Calculated properties

When Ca2Cu3Mn3O12 in P-1 is calculated with r2SCAN+U (remark: the magnetic order is undecided), the net magnetic moment μ is 0.20 μB/atom.
We ran r2SCAN+rVV10 on tetragonal Ca₂YF₇ in I4/mmm and found that its density is 4.18 g/cm3, its ΔE vs. competing phases is 120 meV per atom and its E_coh per atom is 5.75 eV atom⁻¹.
When Sc5PtP in P3m1 is calculated with r2SCAN meta-GGA, the average volume per atom is 23.1 A^3/atom.
We ran r2SCAN meta-GGA on hexagonal Gd₃Fe₂Co₉Ni₄ in P6/mmm and found that its heat of formation is -0.12 eV atom⁻¹.
When hexagonal LiBeP in P6₃mc is calculated with LAK, the density is 2.16 g/cm3 and the ΔE vs. competing phases is 56 meV per atom. In the lab, LiBeP (anti-PbFCl type, P4/nmm) shows a density of 1.98 g/cm³.
When monoclinic TlAuI₃ in C2/m is calculated with r2SCAN+rVV10, the net magnetic moment μ is 0.00 μB/atom.
When orthorhombic Li₂PdSe₂ in Immm is calculated with r2SCAN meta-GGA, the heat of formation is -0.88 eV atom⁻¹.
We ran r2SCAN+D4 on monoclinic AsSeS in P2₁/c and found that its average volume per atom is 25.1 A^3/atom.
We ran an optimally tuned hybrid with spin-orbit coupling on orthorhombic YTeCl in Pmmn and found that its calculated band-gap energy is 2.40 eV.
When orthorhombic yttrium orthoferrite (YFeO₃) in Pnma is calculated with r2SCAN+rVV10, the heat of formation is -2.83 eV atom⁻¹.
We ran r2SCAN meta-GGA on orthorhombic Mg₅Ni₃Sb in C222 (without spin polarization) and found that its calculated band-gap energy is 0.00 eV.
When Li2PtO3 in C2/m is calculated with r2SCAN+rVV10, the density is 7.77 g/cm3, the ΔE vs. competing phases is -82 meV per atom and the E_coh per atom is 4.51 eV atom⁻¹.
We ran r2SCAN+rVV10 on monoclinic Al₃PS₃ in Cm and found that its density is 2.33 g/cm3, its ΔE vs. competing phases is 33 meV per atom and its E_coh per atom is 4.51 eV atom⁻¹.
When tetragonal CaRu₂SiAs in I4mm is calculated with DFT (PBEsol), the logarithmic average phonon frequency ω_log is 19.5 meV, the defect-free London length λL is 61 nm, the intrinsic coherence length ξ0 is 2955 nm and the λ × mean-squared phonon energy is 218 meV².
We ran r2SCAN meta-GGA on orthorhombic RbU₂Se₆ in Immm and found that its largest atomic magnetic moment is 2.02 μ_B, its μ_0M_s is 0.19 T, its absolute DOS spin polarization at EF is 25 % and its ferromagnetic stabilization energy relative to the lowest competing magnetic order is 0.0 meV per magnetic atom.
When cubic K₂LiGaF₆ in Fm-3m is calculated with TASK, the calculated band-gap energy is 9.59 eV.